First-principles data

At the HSE06 level, Na2ZrSe3 (No. 12) shows a theoretical energy gap of 2.15 eV. According to HSE06, PbFBr (No. 129) has a ΔH_f of -1.74 eV per atom. At the r2SCAN level, Cu2O (Pn-3m) (+1.5% uniaxial strain along [110]) shows a strain energy of 0.185 meV/atom and an axial stress under uniaxial loading (tensile positive) of 0.317 GPa. According to HISS, As2CuO4 (No. 130) (remark: not the ground state) has a theoretical energy gap of 2.97 eV. At the rev-vdW-DF2 level, Zr2V3Ir (R-3m) (remark: doubtful: it includes the strain energy of another functional's geometry) shows a ΔH_f of -0.43 eV per atom. At the r2SCAN level, Sr2MnSO6 (Fm-3m) (remark: not the ground state; doubtful) shows a hole conductivity effective mass (directional harmonic mean) of 0.952 m_e. According to GFN1-xTB (tight binding), alpha-tin (No. 227) (under uniaxial strain of -1% in the [110] direction) has a strain energy of 0.580 meV/atom and an axial stress under uniaxial loading (tensile positive) of -0.558 GPa. According to PET-OMAD-S (machine-learned potential), Cu2Al2SeS3 (No. 5) (under uniaxial strain of -1% in the [010] direction) has a strain energy of 0.316 meV/atom and an axial stress under uniaxial loading (tensile positive) of -0.527 GPa. At the PBEsol level, YAlCO (R-3m) shows a volume of 13.2 A^3/atom. According to r2SCAN, WPt5 (P-62m) (+2% uniaxial strain along [1-100]) (remark: without LO-TO splitting) has a highest Γ-point phonon frequency of 184 1/cm. According to HSE12+SOC, Pd7Cu (No. 225) has a theoretical energy gap of 0.00 eV. At the rVV10 level, Sn2PtSe6 (P-31m) shows a hole conductivity effective mass (directional harmonic mean) of 0.125 m_e, a polycrystalline shear modulus in the Voigt-Reuss-Hill approximation of 17.40 GPa, a VRH Young's modulus of 44.80 GPa, an elastic stiffness constant C11 of 106.8 GPa and an elastic stiffness constant C12 of 28.41 GPa. At the PBEsol level, scheelite LuNbO4 (I41/a) (remark: doubtful) shows a m_e* of 2.12 m_e. According to HSE06+D3(BJ), Sn2TeSe2S4 (C2) has a bulk elastic modulus of 39 GPa. At the PBEsol level, β-Y2NCl3 (C2/m) shows a mean high-frequency relative permittivity of 4.062 and an orientationally averaged refractive index in the long-wavelength limit of 2.015. According to PBEsol, Cu2HgBr2I2 (No. 1) has a theoretical minimum direct energy gap of 0.440 eV.